Computed values

| crystal | symmetry | case | method | result | expt. |
|---|---|---|---|---|---|
| θ-TaN | P$\bar{6}$m2 | - | PBE | a 2.952 Å; unit cell dimension c 2.900 Å; ρ 14.79 g cm⁻³; mean nearest-neighbor separation 2.238 Å; shortest nearest-neighbor distance 2.238 Å | a = 2.936, c = 2.886 Å (WC type); TaN (phase not stated): density 13.8 g/cm³ (given as specific gravity) |
| trigonal Hf$_{2}$ZrS$_{5}$Te | P3m1 | - | PBE+D3(BJ) | a 3.640 Å; unit cell dimension c 17.75 Å | - |
| monoclinic TiNbSi$_{4}$ | P2$_{1}$/m | - | r²SCAN | a 7.084 Å; unit-cell edge length b 3.577 Å; unit cell dimension c 7.117 Å; ρ 4.812 g cm⁻³; mean nearest-neighbor separation 2.499 Å; lattice angle β of the conventional cell 104.4 degrees | - |
| trigonal InAl$_{3}$N$_{3}$As | P3m1 | +3% biaxial strain in the (0001) plane, indexed on the ordered cell | PBEsol | a 3.481 Å; unit cell dimension c 11.24 Å | - |